First-principles data

[HSE06] an O vacancy with added H and F near the interface of amorphous SiO2 on amorphous InGaZnO4 (model 2), 3.2 Å into the amorphous InGaZnO4 from interface 1 (remark: one site in one model; a nearby site is lower; a lower state of another sort isn't counted; a lower structure may be missing; not checked against measurements): binding energy (positive if bound) relative to a free H atom and a free F atom (charge +2 before and after) = 8.17 eV, binding energy (positive if bound) relative to a free H atom and a free F atom (Fermi level at the VBM of amorphous InGaZnO4) = 8.17 eV, binding energy (positive if bound) relative to a free H atom and a free F atom (Fermi level at mid-gap of amorphous InGaZnO4) = 8.17 eV